Calculated properties

formula & symmetry & theory & volume [Å³/atom] \\
\hline
BS & Fm$\bar{3}$m & r2SCAN+rVV10 & 11 \\